Computed values

[r²SCAN+rVV10] AlSb (F-43m): 3p-projected electron count per Al site in the occupied bands = 1.9, 5s-projected electron count per Sb site in the occupied bands = 1.4, antimony 5s band centre (filled states only, valence band top at zero) = -9.44 eV, 5p-projected electron count per Sb site in the occupied bands = 3.6, antimony 5p band centre (filled states only, valence band top at zero) = -2.56 eV
[r²SCAN+rVV10] C16H10CdN6S2 (P-1): mean Cd Bader volume = 15.8 Å^3, mean C Bader volume = 9.9 Å^3, mean N Bader volume = 15.5 Å^3, mean H Bader volume = 5.5 Å^3, mean S Bader volume = 31.0 Å^3